| crystal | space group | case | method | remark | surface energy [J/m2] | measured |
|---|---|---|---|---|---|---|
| Na2HgO2 | I4/mmm, tetragonal | (110) slab, 7.4 Å thick | MACE-MPA-0 (machine-learned potential) | - | 0.24 | - |
| Pd2Ga | Pnma, orthorhombic | (001) slab, 3.9 Å thick | GGA-PBEsol | - | 1.73 | - |
| monoclinic CoGe | C2/m, monoclinic | (100) slab, 5.6 Å thick | GGA-PBEsol | doubtful: it includes the strain energy of another functional's geometry | 2.02 | - |
| Sr2Ag2AsPb | P-6m2, hexagonal | (11-20) slab, 9.4 Å thick | PBE+D3(BJ) | - | 0.89 | - |
| theta-Al2O3 | - | (001) slab, 22.0 Å thick | MACE-MPA-0 (machine-learned potential) | - | 1.35 | Al2O3 (phase not stated): mean surface energy 0.905 J/m² (polycrystal) |
| ZrTi2N3 | P-3m1 | (10-10) surface, 10.6 Å film | PET-OMat-S (machine-learned potential) | - | 2.39 | - |
| argutite (GeO2) | - | (100) slab, 17.7 Å thick | DFT-LDA | doubtful: it includes the strain energy of another functional's geometry | 1.33 | - |
| Heusler-type Mn3Si | - | (110) slab, 6.0 Å thick | GGA-PBE | - | 2.68 | - |